Simulation summary

Formula & Symmetry & Theory & Result \\
\hline
MgMnTeO6 & P-31c & r2SCAN+SOC & magnetocrystalline anisotropy K 0.18 MJ/m³; magnetocrystalline energy 0.11 meV per magnetic atom \\
Ag4 Au5 & I4/mmm, #139 & DFT-r2SCAN & formation energy -0.06 eV/atom \\